{"compound": "MoI3 adsorbed on Si-terminated hexagonal MoSi2(10-11)", "method": "optB88-vdW//rev-vdW-DF2", "remark": "the same calculation in rev-vdW-DF2 missed its lab check on binding energies; the surface itself rearranges; some starts fell apart, so it may be short-lived", "harmonic Gibbs free energy of adsorption at 10 Pa and 200 °C [eV]": -2.82, "harmonic Gibbs free energy of adsorption at 10 Pa and 300 °C [eV]": -2.51, "harmonic Gibbs free energy of adsorption at 10 Pa and 400 °C [eV]": -2.21}